{"compound": "InAlP2", "space_group": "P-4m2", "system": "Gd on In's site", "method": "DFT-r2SCAN", "Bader charge of the Gd atom (defect charge 0) [e]": 1.73}